{"formula": "GaN (wurtzite), Ca content 16.7% and Nb content 8.33% of cation sites", "case": "σ = 0, single SQS configuration, Ga36Ca8Nb4N48", "xc": "r²SCAN+rVV10", "effective number of nearest neighbors of Nb": 3.9}
{"formula": "ZrO2 (polar orthorhombic, No. 29) doped with Sr and Nb on 6.25% and 12.5% of the cation sites respectively", "case": "σ = 0, single SQS configuration, Zr26Nb4Sr2O64", "xc": "r²SCAN+rVV10", "effective number of nearest neighbors of Nb": 6.2, "mean bond length around Nb [Å]": 2.033, "effective number of nearest neighbors of Zr": 6.5, "mean bond length around Zr [Å]": 2.142, "effective number of nearest neighbors of Sr": 6.9, "mean bond length around Sr [Å]": 2.399}